Calculated properties

[r2SCAN] NiFe2InTe3 [C2/m]: bulk modulus B = 36 GPa
[r2SCAN] Hf29TiO32N18 [Cm]: bulk modulus B = 198 GPa
[r2SCAN] Al2W3N6 [Cm]: bulk modulus B = 269 GPa
[r2SCAN] Na6Mg7Pt16 [Fm-3m]: bulk modulus B = 83 GPa
[PBEsol] CoSc5Se5 [C2/m]: bulk modulus B = 73 GPa
[r2SCAN] LuCuThS4 [P4122]: bulk modulus B = 64 GPa
[r2SCAN] NaLuF4 [P3]: bulk modulus B = 91 GPa
[PBEsol] NbMoAs2S4 [P2_1/c]: bulk modulus B = 46 GPa
[r2SCAN] Ti2FeAl3 [R-3m]: bulk modulus B = 126 GPa
[r2SCAN] Li2VS2 [P-3m1]: bulk modulus B = 63 GPa
[r2SCAN] CsBaSr2Mg7Al9N16 [P1]: bulk modulus B = 129 GPa
[r2SCAN] Lu2Sc3O7 [C2/m]: bulk modulus B = 191 GPa
[r2SCAN+rVV10] La5Ge2Te2 [Cmce]: bulk modulus B = 50 GPa
[r2SCAN] NiRuAl2 [Fm-3m]: bulk modulus B = 200 GPa
[r2SCAN] Zr2RuPd2Bi2 [I4/mmm]: bulk modulus B = 51 GPa
[r2SCAN] Ba2Pt2ZnIn [P-4m2]: bulk modulus B = 47 GPa
[r2SCAN] Zn2Sc3In5Sn2O18 [P-1]: bulk modulus B = 150 GPa
[r2SCAN] W2Re2AlSi7 [Imm2]: bulk modulus B = 234 GPa
[r2SCAN] Lu3NbO7 [C222_1]: bulk modulus B = 159 GPa
[r2SCAN] Ti3MoC4 [Cmmm]: bulk modulus B = 288 GPa
[r2SCAN] ZrNb2C2 [Immm]: bulk modulus B = 204 GPa
[r2SCAN] Tb3Pd3Ga8 [Immm]: bulk modulus B = 103 GPa
[r2SCAN] chalcopyrite In0.5Al0.5As: bulk modulus B = 67 GPa
[r2SCAN] CdZnPBr [Pna21]: bulk modulus B = 35 GPa
[r2SCAN] Li7ScHf2N6 [P-31m]: bulk modulus B = 141 GPa
[r2SCAN] BaLaPd2 [Amm2]: bulk modulus B = 34 GPa
[r2SCAN] Na2S [Pnma]: bulk modulus B = 31 GPa [expt.: Na2S (antifluorite, Fm-3m): bulk modulus 49.4 GPa (isothermal, literature value used as model input)]
[r2SCAN+rVV10] Li3CuO3 [P4_2/mnm]: bulk modulus B = 88 GPa
[r2SCAN] Sc4Sb2O [I4/mmm]: bulk modulus B = 90 GPa
[r2SCAN] RhIrIn6 [Cmmm]: bulk modulus B = 92 GPa
[r2SCAN] Fe4CoGa2 [R-3m]: bulk modulus B = 149 GPa
[r2SCAN] Pb3InTe4 [Pm-3m]: bulk modulus B = 42 GPa